{"compound": "Al3PAs2", "space_group": "Imm2", "system": "-2% uniaxial deformation along [010]", "method": "LDA", "hole mass (harmonic mean over directions) [m_e]": 0.279, "energy relative to the unstrained cell [meV/atom]": 3.300, "uniaxial stress, positive in tension [GPa]": -2.476}
{"compound": "BiIn2GaO6", "space_group": "R3", "method": "r²SCAN", "hole mass (harmonic mean over directions) [m_e]": 2.559, "shear modulus (Hill average) [GPa]": 58.50, "Young's modulus (Hill average) [GPa]": 157.3, "elastic constant C11 [GPa]": 280.7, "elastic constant C12 [GPa]": 152.0}
{"compound": "SiC", "space_group": "P-6m2", "method": "LDA", "remark": "doubtful", "hole mass (harmonic mean over directions) [m_e]": 0.698, "expt.": "SiC (6H, P63mc): hole mass 1 m_e (p-type, Hall measurements)"}
{"compound": "3C-GeC", "system": "(001)-plane biaxial strain: +1%", "method": "GLLB-SC", "hole mass (harmonic mean over directions) [m_e]": 0.334}
{"compound": "In3GaP4", "space_group": "Cm", "system": "(001)-plane biaxial strain: +1.5%", "method": "r²SCAN", "hole mass (harmonic mean over directions) [m_e]": 0.190}
{"compound": "TlLi3H8N4", "space_group": "I-4", "method": "LDA", "hole mass (harmonic mean over directions) [m_e]": 2.666}
{"compound": "Ba4HfSnO8", "space_group": "C2/m", "method": "GGA-PBEsol", "remark": "doubtful", "hole mass (harmonic mean over directions) [m_e]": 1.629}
{"compound": "In2GeSiO7", "space_group": "Cm", "system": "-0.75% uniaxial deformation along [100]", "method": "PBE+D3(BJ)", "remark": "doubtful", "hole mass (harmonic mean over directions) [m_e]": 2.192}
{"compound": "BaB2C6", "space_group": "Amm2", "method": "r²SCAN", "hole mass (harmonic mean over directions) [m_e]": 0.281}
{"compound": "ScGa2AlN4", "space_group": "P3m1", "method": "GGA-PBE", "hole mass (harmonic mean over directions) [m_e]": 0.574, "shear modulus (Hill average) [GPa]": 74.54, "Young's modulus (Hill average) [GPa]": 194.0, "elastic constant C11 [GPa]": 289.1, "elastic constant C12 [GPa]": 105.2}
{"compound": "Mg3Zn5O8", "space_group": "P3m1", "system": "(11-20)-plane biaxial strain: -1%", "method": "GGA-PBEsol", "hole mass (harmonic mean over directions) [m_e]": 0.775, "energy relative to the unstrained cell [meV/atom]": 1.406, "mean in-plane stress, positive in tension [GPa]": -1.707}
{"compound": "Li2N2S3O3", "space_group": "C2", "system": "ε = +2% along [100], all other strain components zero", "method": "r²SCAN", "remark": "doubtful", "hole mass (harmonic mean over directions) [m_e]": 2.086}